Computed values

At the transition-state theory with Eckart tunneling on CCSD(T)//ωB97X-D3(BJ) level, the gas-phase abstraction reaction of H atoms with SiCl4 to give SiCl3 and HCl (remark: this method's rates of abstraction were about tenfold off measurements) shows a decadic logarithm of the reaction rate constant in cm³ per molecule per second at 100 °C in the high-pressure limit of -22.2, a decadic logarithm of the reaction rate constant in cm³ per molecule per second at 200 °C in the high-pressure limit of -19.6, a decadic logarithm of the reaction rate constant in cm³ per molecule per second at 300 °C in the high-pressure limit of -17.9 and a decadic logarithm of the reaction rate constant in cm³ per molecule per second at 400 °C in the high-pressure limit of -16.7.
At the transition-state theory with Eckart tunneling on r2SCAN-D4//ωB97X-D3(BJ) level, the gas-phase reaction WF6 + C6H5OH → W(OC6H5)F5 + HF (second reactant: a molecular model of a phenolic hydroxyl; surface modeled: an oxidised carbon mask, or a resist) (remark: not checked against measurements) shows a decadic logarithm of the reaction rate constant in cm³ per molecule per second at 100 °C in the high-pressure limit of -23.7, a decadic logarithm of the reaction rate constant in cm³ per molecule per second at 200 °C in the high-pressure limit of -21.9, a decadic logarithm of the reaction rate constant in cm³ per molecule per second at 300 °C in the high-pressure limit of -20.7 and a decadic logarithm of the reaction rate constant in cm³ per molecule per second at 400 °C in the high-pressure limit of -19.9.
According to transition-state theory with Eckart tunneling on PW6B95-D3(BJ)//ωB97X-D3(BJ), gas-phase ligand exchange between Cu(acac)2 and AlH3 to give CuH(acac) and AlH2(acac) (acac: acetylacetonate) (remark: not checked against measurements; in ωB97M-V at 300 °C it's limited by collisions, so only an upper bound; a far lower saddle may exist; overstated, as the saddle lies below the reactants) has a decadic logarithm of the reaction rate constant in cm³ per molecule per second at 100 °C in the high-pressure limit of -9.4, a decadic logarithm of the reaction rate constant in cm³ per molecule per second at 200 °C in the high-pressure limit of -9.3, a decadic logarithm of the reaction rate constant in cm³ per molecule per second at 300 °C in the high-pressure limit of -9.3 and a decadic logarithm of the reaction rate constant in cm³ per molecule per second at 400 °C in the high-pressure limit of -9.2.
According to transition-state theory with Eckart tunneling on PBE0-D3(BJ)//ωB97X-D3(BJ), the gas-phase oxidative addition Mo(CH2CHCH2)Cp(CO) + SiH2Cl2 → Mo(CH2CHCH2)(SiH2Cl)CpCl(CO) (remark: the same calculation in ωB97M-V missed its lab check on rates; part of the path wasn't followed, so the barrier may be higher; overstated, as the saddle lies below the reactants; may be far slower at low pressure) has a decadic logarithm of the reaction rate constant in cm³ per molecule per second at 100 °C in the high-pressure limit of -12.3, a decadic logarithm of the reaction rate constant in cm³ per molecule per second at 200 °C in the high-pressure limit of -13.1, a decadic logarithm of the reaction rate constant in cm³ per molecule per second at 300 °C in the high-pressure limit of -13.6 and a decadic logarithm of the reaction rate constant in cm³ per molecule per second at 400 °C in the high-pressure limit of -14.0.
According to transition-state theory with Eckart tunneling on r2SCAN-D4//ωB97X-D3(BJ), the gas-phase reaction Ru(C2H5)Cp(CO) + SiH3NHSiH3 → RuH(N(SiH3)2)(C2H5)Cp(CO) (second reactant: a molecular model of an imide bridge; surface modeled: silicon nitride) (remark: not checked against measurements) has a decadic logarithm of the reaction rate constant in cm³ per molecule per second at 100 °C in the high-pressure limit of -23.1, a decadic logarithm of the reaction rate constant in cm³ per molecule per second at 200 °C in the high-pressure limit of -21.7, a decadic logarithm of the reaction rate constant in cm³ per molecule per second at 300 °C in the high-pressure limit of -20.7 and a decadic logarithm of the reaction rate constant in cm³ per molecule per second at 400 °C in the high-pressure limit of -19.9.
According to transition-state theory with Eckart tunneling on PW6B95-D3(BJ)//ωB97X-D3(BJ), the protonolysis reaction MoCl5(g) + CH3OH(g) → Mo(CH3O)Cl4(g) + HCl(g) (remark: the same calculation in ωB97M-V missed its lab check on rates) has a decadic logarithm of the reaction rate constant in cm³ per molecule per second at 100 °C in the high-pressure limit of -15.4, a decadic logarithm of the reaction rate constant in cm³ per molecule per second at 200 °C in the high-pressure limit of -15.2, a decadic logarithm of the reaction rate constant in cm³ per molecule per second at 300 °C in the high-pressure limit of -15.0 and a decadic logarithm of the reaction rate constant in cm³ per molecule per second at 400 °C in the high-pressure limit of -14.9.
At the transition-state theory with Eckart tunneling on PBE0-D3(BJ)//ωB97X-D3(BJ) level, the gas-phase abstraction reaction of H atoms with Nb(CH3)3Cl2 to give Nb(CH3)3Cl and HCl (remark: not checked against measurements) shows a decadic logarithm of the reaction rate constant in cm³ per molecule per second at 100 °C in the high-pressure limit of -11.8, a decadic logarithm of the reaction rate constant in cm³ per molecule per second at 200 °C in the high-pressure limit of -11.4, a decadic logarithm of the reaction rate constant in cm³ per molecule per second at 300 °C in the high-pressure limit of -11.2 and a decadic logarithm of the reaction rate constant in cm³ per molecule per second at 400 °C in the high-pressure limit of -11.0.
According to transition-state theory with Eckart tunneling on PW6B95-D3(BJ)//ωB97X-D3(BJ), the vapor-phase ligand metathesis of NbF5 with SiH2I2 giving NbF4I and SiH2FI (remark: not checked against measurements) has a decadic logarithm of the reaction rate constant in cm³ per molecule per second at 100 °C in the high-pressure limit of -21.0, a decadic logarithm of the reaction rate constant in cm³ per molecule per second at 200 °C in the high-pressure limit of -19.7, a decadic logarithm of the reaction rate constant in cm³ per molecule per second at 300 °C in the high-pressure limit of -18.8 and a decadic logarithm of the reaction rate constant in cm³ per molecule per second at 400 °C in the high-pressure limit of -18.2.
According to transition-state theory with Eckart tunneling on ωB97M-V//ωB97X-D3(BJ), the gas-phase reaction HCl + SiF(OSiH3)3 → HF + SiCl(OSiH3)3 (second reactant: a molecular model of a fluoride; surface modeled: silica) (remark: not checked against measurements) has a decadic logarithm of the reaction rate constant in cm³ per molecule per second at 100 °C in the high-pressure limit of -36.4, a decadic logarithm of the reaction rate constant in cm³ per molecule per second at 200 °C in the high-pressure limit of -31.6, a decadic logarithm of the reaction rate constant in cm³ per molecule per second at 300 °C in the high-pressure limit of -28.4 and a decadic logarithm of the reaction rate constant in cm³ per molecule per second at 400 °C in the high-pressure limit of -26.1.
According to transition-state theory with Eckart tunneling on r2SCAN-D4//ωB97X-D3(BJ), the conversion of Ir(acac)(CO)2 to IrH(acac)Cl(CO)2 by vapor-phase oxidative addition of HCl (acac: acetylacetonate) (remark: the same calculation in ωB97M-V missed its lab check on rates; may be far slower at low pressure) has a decadic logarithm of the reaction rate constant in cm³ per molecule per second at 100 °C in the high-pressure limit of -21.0, a decadic logarithm of the reaction rate constant in cm³ per molecule per second at 200 °C in the high-pressure limit of -19.3, a decadic logarithm of the reaction rate constant in cm³ per molecule per second at 300 °C in the high-pressure limit of -18.2 and a decadic logarithm of the reaction rate constant in cm³ per molecule per second at 400 °C in the high-pressure limit of -17.4.
According to transition-state theory with Eckart tunneling on r2SCAN-D4//ωB97X-D3(BJ), the gas-phase silylation MoH2Cp2 + Si2H6 → MoH(SiH3)Cp2 + SiH4 (remark: not checked against measurements; a lower saddle may exist) has a decadic logarithm of the reaction rate constant in cm³ per molecule per second at 100 °C in the high-pressure limit of -37.1, a decadic logarithm of the reaction rate constant in cm³ per molecule per second at 200 °C in the high-pressure limit of -32.2, a decadic logarithm of the reaction rate constant in cm³ per molecule per second at 300 °C in the high-pressure limit of -29.1 and a decadic logarithm of the reaction rate constant in cm³ per molecule per second at 400 °C in the high-pressure limit of -26.8.
At the transition-state theory with Eckart tunneling on ωB97M-V//ωB97X-D3(BJ) level, the oxidative addition reaction Ru(CO)3 + CH3CH2I → Ru(C2H5)I(CO)3 in the gas phase (remark: this method missed its lab check on rates; a lower saddle may exist; part of the path wasn't followed, so the barrier may be higher; overstated, as the saddle lies below the reactants; may be far slower at low pressure; backside and radical paths weren't searched) shows a decadic logarithm of the reaction rate constant in cm³ per molecule per second at 100 °C in the high-pressure limit of -9.6, a decadic logarithm of the reaction rate constant in cm³ per molecule per second at 200 °C in the high-pressure limit of -9.6, a decadic logarithm of the reaction rate constant in cm³ per molecule per second at 300 °C in the high-pressure limit of -10.1 and a decadic logarithm of the reaction rate constant in cm³ per molecule per second at 400 °C in the high-pressure limit of -10.8.
According to transition-state theory with Eckart tunneling on CCSD(T)//ωB97X-D3(BJ), the gas-phase reaction HCl + cyclo[CH2SiH2CH2SiH2] → CH3SiH2CH2SiH2Cl (second reactant: a molecular model of a carbosilane ring of two Si; surface modeled: a low-k organosilicate) (remark: not checked against measurements) has a decadic logarithm of the reaction rate constant in cm³ per molecule per second at 100 °C in the high-pressure limit of -30.2, a decadic logarithm of the reaction rate constant in cm³ per molecule per second at 200 °C in the high-pressure limit of -26.5, a decadic logarithm of the reaction rate constant in cm³ per molecule per second at 300 °C in the high-pressure limit of -24.0 and a decadic logarithm of the reaction rate constant in cm³ per molecule per second at 400 °C in the high-pressure limit of -22.3.
At the transition-state theory with Eckart tunneling on PBE0-D3(BJ)//ωB97X-D3(BJ) level, the gas-phase protolysis Pt(MeCp)(CH3)3 + HCOOH → Pt(HCOO)(MeCp)(CH3)2 + CH4 (remark: the same calculation in ωB97M-V missed its lab check on rates) shows a decadic logarithm of the reaction rate constant in cm³ per molecule per second at 100 °C in the high-pressure limit of -35.3, a decadic logarithm of the reaction rate constant in cm³ per molecule per second at 200 °C in the high-pressure limit of -31.1, a decadic logarithm of the reaction rate constant in cm³ per molecule per second at 300 °C in the high-pressure limit of -28.3 and a decadic logarithm of the reaction rate constant in cm³ per molecule per second at 400 °C in the high-pressure limit of -26.3.
At the transition-state theory with Eckart tunneling on ωB97M-V//ωB97X-D3(BJ) level, the oxidative addition reaction Co(CO)3 + CH3CH2I → Co(C2H5)I(CO)3 in the gas phase (remark: this method missed its lab check on rates; may be far slower at low pressure; backside and radical paths weren't searched) shows a decadic logarithm of the reaction rate constant in cm³ per molecule per second at 100 °C in the high-pressure limit of -24.1, a decadic logarithm of the reaction rate constant in cm³ per molecule per second at 200 °C in the high-pressure limit of -22.1, a decadic logarithm of the reaction rate constant in cm³ per molecule per second at 300 °C in the high-pressure limit of -20.8 and a decadic logarithm of the reaction rate constant in cm³ per molecule per second at 400 °C in the high-pressure limit of -19.8.
According to transition-state theory with Eckart tunneling on CCSD(T)//ωB97X-D3(BJ), the bimolecular gas-phase abstraction step CH3 + RhCl3 → CH3Cl + RhCl2 (remark: not checked against measurements; in ωB97M-V at 300 °C it's limited by collisions, so only an upper bound; a ground state's spin is unsure; needs a change of spin, so may be far slower; overstated, as the saddle lies below the reactants; its basis overbinds saddles with such heavy atoms, so the barrier is probably too low) has a log10 of the doublet-path HPL rate coefficient (cm³/molecule/s) at 100 °C of -9.2, a log10 of the doublet-path HPL rate coefficient (cm³/molecule/s) at 200 °C of -9.2, a log10 of the doublet-path HPL rate coefficient (cm³/molecule/s) at 300 °C of -9.1 and a log10 of the doublet-path HPL rate coefficient (cm³/molecule/s) at 400 °C of -9.1.
According to transition-state theory with Eckart tunneling on PBE0-D3(BJ)//ωB97X-D3(BJ), the gas-phase protolysis TiF4 + HI → TiF3I + HF (remark: the same calculation in ωB97M-V missed its lab check on rates) has a decadic logarithm of the reaction rate constant in cm³ per molecule per second at 100 °C in the high-pressure limit of -20.9, a decadic logarithm of the reaction rate constant in cm³ per molecule per second at 200 °C in the high-pressure limit of -19.2, a decadic logarithm of the reaction rate constant in cm³ per molecule per second at 300 °C in the high-pressure limit of -18.0 and a decadic logarithm of the reaction rate constant in cm³ per molecule per second at 400 °C in the high-pressure limit of -17.1.
At the transition-state theory with Eckart tunneling on PW6B95-D3(BJ)//ωB97X-D3(BJ) level, the gas-phase reaction SiCl3(CH2CH2CH3) + Si(NH2)(OSiH3)3 → Si(OSiH3)3(NHSiCl2(CH2CH2CH3)) + HCl (second reactant: a molecular model of an amino group on oxide; surface modeled: silicon oxynitride) (remark: not checked against measurements) shows a decadic logarithm of the reaction rate constant in cm³ per molecule per second at 100 °C in the high-pressure limit of -24.1, a decadic logarithm of the reaction rate constant in cm³ per molecule per second at 200 °C in the high-pressure limit of -22.9, a decadic logarithm of the reaction rate constant in cm³ per molecule per second at 300 °C in the high-pressure limit of -22.1 and a decadic logarithm of the reaction rate constant in cm³ per molecule per second at 400 °C in the high-pressure limit of -21.5.
According to transition-state theory with Eckart tunneling on ωB97M-V//ωB97X-D3(BJ), the vapor-phase ligand metathesis of SiF4 with Si2H6 giving SiHF3 and SiH3SiH2F (remark: not checked against measurements) has a decadic logarithm of the reaction rate constant in cm³ per molecule per second at 100 °C in the high-pressure limit of -37.2, a decadic logarithm of the reaction rate constant in cm³ per molecule per second at 200 °C in the high-pressure limit of -32.2, a decadic logarithm of the reaction rate constant in cm³ per molecule per second at 300 °C in the high-pressure limit of -28.9 and a decadic logarithm of the reaction rate constant in cm³ per molecule per second at 400 °C in the high-pressure limit of -26.6.
At the transition-state theory with Eckart tunneling on r2SCAN-D4//ωB97X-D3(BJ) level, the gas-phase reaction HfI4 + SiF(OH)(OSiH3)2 → Hf(OSiF(OSiH3)2)I3 + HI (second reactant: a molecular model of a silanol beside a fluoride; surface modeled: silica) (remark: not checked against measurements; another of the model's groups binds in the highest saddle, which may lie too low) shows a decadic logarithm of the reaction rate constant in cm³ per molecule per second at 100 °C in the high-pressure limit of -17.8, a decadic logarithm of the reaction rate constant in cm³ per molecule per second at 200 °C in the high-pressure limit of -17.6, a decadic logarithm of the reaction rate constant in cm³ per molecule per second at 300 °C in the high-pressure limit of -17.4 and a decadic logarithm of the reaction rate constant in cm³ per molecule per second at 400 °C in the high-pressure limit of -17.3.
According to transition-state theory with Eckart tunneling on ωB97M-V//ωB97X-D3(BJ), the gas-phase protolysis TaF5 + HN(CH3)2 → Ta(N(CH3)2)F4 + HF (remark: this method missed its lab check on rates; the pair may be trapped as a complex) has a decadic logarithm of the reaction rate constant in cm³ per molecule per second at 100 °C in the high-pressure limit of -19.6, a decadic logarithm of the reaction rate constant in cm³ per molecule per second at 200 °C in the high-pressure limit of -18.3, a decadic logarithm of the reaction rate constant in cm³ per molecule per second at 300 °C in the high-pressure limit of -17.4 and a decadic logarithm of the reaction rate constant in cm³ per molecule per second at 400 °C in the high-pressure limit of -16.7.
According to transition-state theory with Eckart tunneling on ωB97M-V//ωB97X-D3(BJ), the protonolysis reaction Al(C2H5)3(g) + CH3OH(g) → Al(C2H5)2(CH3O)(g) + C2H6(g) (remark: this method missed its lab check on rates; overstated, as the saddle lies below the reactants) has a decadic logarithm of the reaction rate constant in cm³ per molecule per second at 100 °C in the high-pressure limit of -11.9, a decadic logarithm of the reaction rate constant in cm³ per molecule per second at 200 °C in the high-pressure limit of -12.5, a decadic logarithm of the reaction rate constant in cm³ per molecule per second at 300 °C in the high-pressure limit of -12.8 and a decadic logarithm of the reaction rate constant in cm³ per molecule per second at 400 °C in the high-pressure limit of -12.9.
At the transition-state theory with Eckart tunneling on PBE0-D3(BJ)//ωB97X-D3(BJ) level, the gas-phase silylation reaction SiF4 + SiH4 → SiH3SiF3 + HF (remark: not checked against measurements) shows a decadic logarithm of the reaction rate constant in cm³ per molecule per second at 100 °C in the high-pressure limit of -49.8, a decadic logarithm of the reaction rate constant in cm³ per molecule per second at 200 °C in the high-pressure limit of -41.9, a decadic logarithm of the reaction rate constant in cm³ per molecule per second at 300 °C in the high-pressure limit of -36.7 and a decadic logarithm of the reaction rate constant in cm³ per molecule per second at 400 °C in the high-pressure limit of -32.9.
At the transition-state theory with Eckart tunneling on ωB97M-V//ωB97X-D3(BJ) level, the vapor-phase ligand metathesis of GeCl4 with Al(CH3)3 giving GeCl3CH3 and Al(CH3)2Cl (remark: not checked against measurements) shows a decadic logarithm of the reaction rate constant in cm³ per molecule per second at 100 °C in the high-pressure limit of -22.2, a decadic logarithm of the reaction rate constant in cm³ per molecule per second at 200 °C in the high-pressure limit of -20.7, a decadic logarithm of the reaction rate constant in cm³ per molecule per second at 300 °C in the high-pressure limit of -19.6 and a decadic logarithm of the reaction rate constant in cm³ per molecule per second at 400 °C in the high-pressure limit of -18.8.